Calculated properties

According to r2SCAN meta-GGA, a neutral vanadium-site vacancy (v<sub>V</sub>) in cubic GaPtV<sub>6</sub> (Pm-3, no. 200) (32-atom supercell) has a D(E) averaged from about 0.4 eV below to about 0.4 eV above E<sub>F</sub> of 1.077 states/eV per atom.
At the r2SCAN meta-GGA level, a neutral germanium-on-manganese antisite (Ge<sub>Mn</sub>) (site 2 of 3) in orthorhombic Co<sub>6</sub>GeMn<sub>5</sub> (Immm, no. 71) (24-atom supercell) shows a mean outward relaxation of the nearest neighbours around the defect of -0.009 Å and a maximum atomic displacement in the host lattice of 0.057 Å.
At the HSE06 hybrid DFT level, magnesium replacing silver (Mg<sub>Ag</sub>) (next to 12 Ag) in cubic Ag<sub>7</sub>Au (Fm-3m, no. 225) (site fraction 1/28) shows a D(E) averaged from about 0.4 eV below to about 0.4 eV above E<sub>F</sub> of 0.243 states/eV per atom.
At the r2SCAN meta-GGA level, Mg2Cd2SeTe3 (R3m) shows a computed largest spacing between adjacent energy levels near the Fermi level of 1.206 eV and a computed energy of the lowest unoccupied state relative to the highest occupied state of 1.206 eV.
According to HSE06 hybrid DFT, a (110) film of FeP4 (about 9 Å thick) has an electron affinity of 4.27 eV.
According to r2SCAN+SOC, the (10-10) face of hexagonal IrRu<sub>5</sub> (P-62m, no. 189) (4.0-Å-thick slab) (remark: doubtful) has a D(E) averaged from about 0.2 eV below to about 0.2 eV above E<sub>F</sub> of 1.450 states/eV per atom.
At the r2SCAN+D3(BJ) level, a neutral phosphorus-site vacancy (V<sub>P</sub>) (site 3 of 6) in monoclinic AlGa<sub>2</sub>P<sub>3</sub> (Cm, no. 8) (36-atom supercell) (remark: doubtful: the moment doesn't fit the electron count, so bands are partly filled on this k-mesh) shows a net spin magnetisation per cell of 0.667 Bohr magnetons and a largest local magnetic moment (spin contribution) of 0.063 Bohr magnetons.
At the DFT-LDA level, the (0001) face of trigonal Cu<sub>2</sub>Ni (P-3m1, no. 164) (12.2-Å-thick slab) (remark: doubtful: it includes the strain energy of another functional's geometry) shows a surface formation energy of 1.88 J m⁻².
According to r2SCAN meta-GGA, the (001) face of orthorhombic AsBiSr (Cmcm, no. 63) (4.3-Å-thick slab) has an E<sub>vac</sub> − E<sub>F</sub> of 4.04 eV.
At the r2SCAN meta-GGA level, the (11-20) face of hexagonal N<sub>2</sub>VY (P6<sub>3</sub>/mmc, no. 194) (7.7-Å-thick slab) (remark: doubtful) shows a surface formation energy of 1.91 J m⁻².
According to r2SCAN meta-GGA, triclinic As<sub>3</sub>Ba<sub>4</sub>Sb (P1, no. 1) has a calculated density of 5.248 g/cm3, a ⟨d<sub>NN</sub>⟩ of 2.948 Å, an a-axis length of 6.388 Å, a b of 6.960 Å, a lattice parameter c of 6.990 Å and an average Sb nearest-neighbor distance of 2.679 Å.
According to HSE06 hybrid DFT, the (001) face of orthorhombic AlP<sub>3</sub>Si (Pnma, no. 62) (12.1-Å-thick slab) has a computed E<sub>g</sub>^dir of 1.292 eV.
At the HSE06 hybrid DFT level, monoclinic AsIn<sub>6</sub>P<sub>5</sub> (C2, no. 5) shows a computed VBM–CBM gap of 1.19 eV.
At the DFT (PBEsol) level, a (100)-cut slab of AgCuW (thickness of about 11 Å, with substitution of the outermost Ag by Au) shows a ⟨d<sub>NN</sub>⟩ of 2.572 Å, a vertical distance between the top and bottom atoms of 9.532 Å and a separation between a replacement atom and the closest atom in the rest of the thin film of 2.645 Å.
At the DFT (PBEsol) level, cobalt replacing iron (Co<sub>Fe</sub>) in tetragonal Fe<sub>2</sub>Hf<sub>2</sub>Zn (P4/mbm, no. 127) (site fraction 1/12) shows a D(E) averaged from about 0.4 eV below to about 0.4 eV above E<sub>F</sub> of 0.998 states/eV per atom, a degree of spin polarisation around E<sub>F</sub> of -1.04 % and a largest local magnetic moment (spin contribution) of 0.157 Bohr magnetons.
According to r2SCAN meta-GGA, a neutral Zr vacancy (13-fold site) in Zr6CoAs2 (P31m) (27-atom cell, from the pure elements) has a defect formation energy of 2.98 eV.
At the PET-OMat-S (machine-learned potential) level, cubic Al<sub>4</sub>Co<sub>3</sub>Pt (Im-3m, no. 229) shows a G<sub>VRH</sub> of 51.22 GPa, a VRH-averaged elastic modulus E of 139.4 GPa, a highest Gamma-point phonon wavenumber of the calculated cell of 379.1 cm^-1, a formation energy referenced to the Pm-3m phases of CoAl and PtAl of 38.27 meV/atom, a ν<sub>H</sub> of 0.361 and a polycrystalline longitudinal sound velocity of 5.444 km/s.
At the r2SCAN meta-GGA level, a neutral aluminum-site vacancy (V<sub>Al</sub>) (next to 1 P and 3 Sb) in rhombohedral Al<sub>3</sub>InP<sub>3</sub>Sb (R3m, no. 160) (32-atom supercell) (remark: doubtful) shows a net spin magnetisation per cell of 1.074 Bohr magnetons.
According to r2SCAN meta-GGA, a neutral Ca vacancy in CaVB4 (P6/mmm) (24-atom cell) (remark: doubtful: the cell, or its vacuum, may be too small for this result) has a mean outward relaxation of the nearest neighbours around the defect of 0.006 Å and a maximum atomic displacement in the host lattice of 0.026 Å.
At the r2SCAN+rVV10 level, tetragonal IPdTe (P4<sub>2</sub>/mmc, no. 131) shows a D(E) averaged from about 0.4 eV below to about 0.4 eV above E<sub>F</sub> of 0.455 states/eV per atom.
At the r2SCAN meta-GGA level, a (100) film of NbW8 (about 10 Å thick) shows a D(E) averaged from about 0.2 eV below to about 0.2 eV above E<sub>F</sub> of 0.656 states/eV per atom.
At the r2SCAN meta-GGA level, the neutral krypton interstitial (Kr<sub>i</sub>) in monoclinic Au<sub>4</sub>In (C2/m, no. 12) (30-atom supercell) shows a D(E) averaged from about 0.4 eV below to about 0.4 eV above E<sub>F</sub> of 0.251 states/eV per atom.
According to rev-vdW-DF2, tetragonal Hf<sub>5</sub>In (P4/mmm, no. 123) (remark: doubtful: it includes the strain energy of another functional's geometry) has a formation energy per atom of -0.05 eV/atom.
At the HSE06 hybrid DFT level, tetragonal Cu<sub>8</sub>Ge (I4/mmm, no. 139) shows a D(E) averaged from about 0.4 eV below to about 0.4 eV above E<sub>F</sub> of 0.238 states/eV per atom.